compound  system  method  remark  result
Hf–N bond cleavage in Hf(OH)3-NHHf(OH)3 (a cluster model of an oxidized hafnium nitride surface) by HF2⁻ in aqueous solution  3 additional explicit H₂O, etchant at 1 mol L⁻¹, path starting with binding of the new group at the metal center  ωB97M-V/C-PCM//B3LYP-D4  this method missed its lab check; the metal has fewer neighbors than in many solids, so may react far more easily than its film; the metal may hold too few waters; ωB97M-V's barriers on metals are below measured ones; forms with a further bridge, which can be much lower, were left out  Gibbs energy of activation at 25 °C taken as the largest increase from the reactants or any preceding minimum on or off the reaction path 99.1 kJ mol⁻¹; lg(k/s⁻¹) per bond from Eyring theory at 25 °C and c(etchant) = 1 mol/L -4.6
the aqueous cleavage of the Si-Si bond of Si(SiH3)F2-SiH3 (a cluster model of silicon) by water (helped by HF)  3 further explicit waters, etchant at 1 mol/L, associative path  PBE0-D3(BJ)/SMD//B3LYP-D4  this method missed its lab check  ΔG‡(25 °C, largest rise from reactants or any earlier minimum) 95.4 kJ mol⁻¹; lg(k/s⁻¹) per bond from Eyring theory at 25 °C and c(etchant) = 1 mol/L -3.9
breaking of the Si-O bond in a cluster model of SiO2, SiF3-OSi(OH)3, on reaction with HF2⁻ in the aqueous phase  plus 3 explicit H2O, etchant conc. 1 M, proceeding associatively on a path other than the lowest found  PBE0-D3(BJ)/SMD//B3LYP-D4  this method missed its lab check  ΔG‡(25 °C, largest rise from reactants or any earlier minimum) 32.7 kJ mol⁻¹
Si(OH)3-OSi(OH)3 + 2 HF reaction (aqueous, Si-O cleavage, SiO2 cluster model)  3 more waters included explicitly, 1 mol dm⁻³ etchant with its components already associated, proceeds associatively  r2SCAN-D4/SMD//B3LYP-D4  this method missed its lab check  ΔG‡(25 °C, largest rise from reactants or any earlier minimum) 42.7 kJ mol⁻¹; decadic logarithm of the Eyring–Polanyi rate per bond in s⁻¹ at 25 °C with the pre-formed etchant complex at 1 mol dm⁻³ 5.3